The (100) surface of YCuOSe in P4/nmm (slab thickness = 7.7 Å) was studied in HISS, where its electron affinity equals 2.18 eV.

Within SCAN, the point defect Pt_{Sn} in rocksalt SnTe in Fm-3m (sublattice concentration 1/16) (remark: doubtful: it includes the strain energy of another functional's geometry) is found to have a substitution energy of 1.05 eV.

The (110) surface of W₂Rh₃Zn in P4/mmm (slab thickness = 5.9 Å) was studied in DFT-r2SCAN, where its mean distance to the nearest neighbour equals 2.612 Å, its distance between the film's outermost nuclei equals 4.263 Å and its shortest distance between two atoms equals 2.564 Å.

Mg₁₄MnBi in P-6m2 was studied in DFT-PBEsol, where its density of states within about 0.4 eV of the Fermi level equals 0.493 states/eV per atom, its spin polarisation near the Fermi level equals -17.15 % and its largest spin moment on one atom equals 3.745 μB.

TaWMo₂P₄ in P3m1 was studied in PET-OMat-S (machine-learned potential), where its elastic constant C44 equals 179.2 GPa, its Poisson's ratio (Hill average) equals 0.232, its longitudinal speed of sound in a polycrystal equals 6.454 km/s, its transverse speed of sound in a polycrystal equals 3.814 km/s and its elastic Debye temperature equals 511.6 K.

VPd₆Cu₂ in C2/m was studied in SevenNet-l3i5 (machine-learned potential), where its shear modulus (Hill average) equals 44.65 GPa, its Young's modulus (Hill average) equals 122.5 GPa, its highest zone-centre vibration of the computed cell equals 199.0 cm⁻¹, its Poisson's ratio (Hill average) equals 0.372, its longitudinal speed of sound in a polycrystal equals 4.585 km/s and its transverse speed of sound in a polycrystal equals 2.068 km/s.

PtRh3Ni2Al6 in I4mm was studied in DFT-PBEsol, where its density of states within about 0.4 eV of the Fermi level equals 0.390 states/eV per atom, its shear modulus (Hill average) equals 84.89 GPa, its Young's modulus (Hill average) equals 222.6 GPa, its highest zone-centre vibration of the computed cell equals 375.0 cm⁻¹, its energy of mixing from Rh2NiAl3 and Pt2NiAl3 in the P4/mmm structure equals -2.429 meV/atom and its Poisson's ratio (Hill average) equals 0.311.

Te substituting for As (site 2 of 2) in In8N3As5 in I-4m2 (1 in 10) was studied in r2SCAN+SOC, where its density of states within about 0.4 eV of the Fermi level equals 0.096 states/eV per atom.

The (100) surface of Cd₅SeTe₄ in I-4m2 (slab thickness = 6.8 Å) was studied in PBEsol+D3, where its ionization energy equals 5.31 eV.

The point defect Sb_{S} (site 3 of 5) in Sn₄PtS₁₀ in P-3m1 (sublattice concentration 1/30) was studied in MS-PBEl (remark: doubtful: it includes the strain energy of another functional's geometry), where its substitution energy equals 2.03 eV.

Within DFT-PBEsol, the (0001) surface of Ta2NbCo9 in R-3m (18.5 Å film) is found to have a calculated band gap of 0.00 eV.

Within HISS, MgNiO₃ in R-3 is found to have a calculated smallest direct gap of 3.952 eV.

Sn substituting for Al (next to 8 Al and 4 Ti) in TiTaAl4 in I-4m2 (1 in 16) was studied in DFT-HSE06 (remark: doubtful: it includes the strain energy of another functional's geometry), where its substitution energy equals 1.07 eV.

Within DFT-r2SCAN, a (100) film of YAl3O6 (about 10 Å thick (on the ordered crystal's own axes), with Sc for the outermost Al) is found to have an ionization energy of 2.62 eV.

Within DFT-HSE06, SnGe₄C₂Si in I-4 is found to have a calculated band gap of 1.00 eV.

The (100) surface of MgLa₂Co₂ in C2/m (slab thickness = 8.7 Å) was studied in DFT-HSE06, where its calculated band gap equals 0.00 eV.

The point defect Li_{Si} in β-Y₂Si₂O₇ in C2/m (sublattice concentration 1/6) was studied in DFT-r2SCAN, where its net spin moment of the cell equals 3 μB and its largest spin moment on one atom equals 0.757 μB.

Within HISS+SOC, the (010) surface of TaMo in C2/m (slab thickness = 9.0 Å) is found to have a work function of 4.78 eV.

The (100) surface of Cs₂NbCl₄I₂ in I4/mmm (slab thickness = 11.6 Å) was studied in optB88-vdW (remark: doubtful: it includes the strain energy of another functional's geometry), where its surface energy equals 0.23 J/m2.

The point defect Au_{Hg} (site 2 of 2) in CdHg₃Te₄ in P-4m2 (sublattice concentration 1/12) was studied in DFT-r2SCAN, where its calculated gap between filled and empty levels equals 0.000 eV.

Within DFT-PBEsol, a film, in (11-20) orientation, of Ga₃AlPSb₃ (~8 Å thick, indexed on the ordered crystal's axes, outermost Sb replaced by As) is found to have an ionization energy of 5.17 eV.

Within r2SCAN+SOC, the point defect Br_{Te} in Sc₅SbTe₄ in I4/m (sublattice concentration 1/12) (remark: doubtful: it includes the strain energy of another functional's geometry) is found to have a substitution energy of 0.59 eV.

Within TASK, the (001) surface of CsO₃ in P2₁/c (slab thickness = 7.7 Å) (remark: doubtful: the cells may differ in a second way, such as a distortion that only some of them made, so their differences needn't come from the stated change) is found to have an electron affinity of 3.10 eV.

The (110) surface of Ag₃Cu₂ in I4/mmm (slab thickness = 4.0 Å) was studied in DFT (LDA) (remark: doubtful: it includes the strain energy of another functional's geometry), where its surface energy equals 1.46 J/m2.